First-principles data

With r2SCAN molecular dynamics, we obtain for the recoil ejection of Al from the surface of α-Al2O3(0001) fluorinated with 5.1 nm⁻² terminal F and 5.1 nm⁻² bridging F (outward normal kick of 24.94 eV, Al site with 5 Al-O and 1 Al-F bonds to the surface, 3.24 Å down from the uppermost atom, 1.37 nm² surface cell at 0 K, one trajectory) a restoring force on Al at 4.1 fs of 6.79 eV/Å, a restoring force on Al at 8.49 fs of 3.68 eV/Å, a restoring force on Al at 12.35 fs of 3.70 eV/Å, a restoring force on Al at 17.22 fs of 5.45 eV/Å, a restoring force on Al at 21.62 fs of 6.00 eV/Å and a restoring force on Al at 27.46 fs of 3.62 eV/Å.